r2SCAN+D3(BJ) predicts that ordered Hf0.6Zr0.4S0.6Se1.4 [P3m1, no. 156] has an effective mass of electrons of 0.55 m0.
GGA-PBEsol gives double perovskite TiLa2MgO6 (+0.8% axial strain in the [100] direction) an effective mass of electrons of 2.03 m0.